At the rev-vdW-DF2 with HSE06 band edges level, Pd on a lattice site (PdC) in cubic C (space group Fd3̄m) (using elemental reference phases for the atomic chemical potentials) (remark: not converged with the cell's size; not checked against measurements) shows a defect formation energy with EF halfway between the VBM and CBM of 11.99 eV and a defect charge state q (EF at midgap) of 0.00 e.
According to HSE06 ΔSCF on r2SCAN geometries, the nearest metal to an H on metal at interstitial H (charge -1) in amorphous InGaZnO4 (remark: not checked against measurements; a learned potential made the glass; without the cell's charged background, about 0.2 eV higher per unit of positive charge; some sites aren't minima in HSE06; some sites include a lasting rearrangement of the glass; most sites probably have a lower form) has a mean Ga 2p core-level binding-energy shift over 17 Ga sites (relative to the Ga mean in the defect-free film) of -0.20 eV, a ΔEB(Ga 2p) relative to the Ga average in the defect-free film (minimum of 17 Ga sites) of -0.52 eV, a Ga 2p BE shift vs. the defect-free film's Ga mean (highest of 17 sites occupied by Ga) of 0.50 eV, a Ga 2p core-level shift (CLS) from the mean Ga 2p binding energy of the defect-free film, averaged over the 8 sites with 3 O and 1 H nearest neighbours of -0.08 eV and a Ga 2p core-level shift (CLS) from the mean Ga 2p binding energy of the defect-free film, averaged over the 7 sites with 4 O and 1 H nearest neighbours of -0.26 eV.